{"formula": "Cs₅Sb₂Br₂", "sg": "Cmce", "xc": "r2SCAN+rVV10", "⟨q_Bader⟩(Cs) [e]": 0.75, "⟨q_Bader⟩(Sb) [e]": -1.02, "⟨q_Bader⟩(Br) [e]": -0.84}
{"formula": "Zr₅GeSb₂", "sg": "I4/mcm", "xc": "r²SCAN", "mean atomic volume [Å³/atom]": 21.2}
{"formula": "chalcopyrite-type ZnSnSb₂", "xc": "HSE06", "computed bandgap energy [eV]": 0.58, "measured": "band gap 0.4 eV (chalcopyrite)"}
{"formula": "K₂MnIn₂O₆", "sg": "C2/m", "xc": "r2SCAN+U", "number of electrons in occupied 3p states per K atom": 5.9, "occupied K 3p band centre relative to the VBM [eV]": -12.18, "number of electrons in occupied 3d states per Mn atom": 4.8, "occupied Mn 3d band centre relative to the VBM [eV]": -3.44, "number of electrons in occupied 5s states per In atom": 0.6, "occupied In 5s band centre relative to the VBM [eV]": -4.33}
{"formula": "Ca₂NiC₂", "sg": "C2/c", "xc": "r²SCAN", "λ at the reflectance dip [nm]": 660, "reflectivity at the dip [%]": 25}
{"formula": "ZrCu₂Al₅", "sg": "I4/mmm", "xc": "r²SCAN", "electronic density of states at the Fermi level N(E_F) [per eV per atom]": 0.24}
{"formula": "Rh3InSnS2", "sg": "R-3m", "xc": "r²SCAN", "heat of formation [eV per atom]": -0.63}
{"formula": "NbOICl₂", "sg": "C2", "xc": "r2SCAN+rVV10", "heat of formation [eV per atom]": -1.72}
{"formula": "NaLaTc2O8", "sg": "I-4", "xc": "r2SCAN shifted to the HSE06 gap", "computed E_onset − E_g [eV]": 0.26, "direct-transition absorption onset at α = 10 × 10⁴ cm⁻¹ [eV]": 1.88, "589 nm absorption coefficient due to k-conserving transitions [per μm]": 0.66, "limiting efficiency of a 0.5-micrometre-thick solar cell based on the direct absorption spectrum [%]": 19.6}
{"formula": "KZn₂Ge₂", "sg": "I4/mmm", "xc": "r²SCAN", "optical dielectric constant (real part, 633 nm)": 20, "optical dielectric constant (imaginary part, 633 nm)": 7.9}
{"formula": "NiPdAlF₆", "sg": "C2/c", "xc": "r2SCAN+U", "Bader volume averaged over Ni sites [Å³]": 9.1, "Bader volume averaged over Pd sites [Å³]": 21.1, "Bader volume averaged over Al sites [Å³]": 3.0, "Bader volume averaged over F sites [Å³]": 13.7}
{"formula": "Na3Li3Sc2F12", "sg": "Ia-3d", "xc": "r²SCAN", "hull distance [meV per atom]": 0.0, "cohesive energy [eV per atom]": 4.90, "ρ_calc [g/cm^3]": 2.78}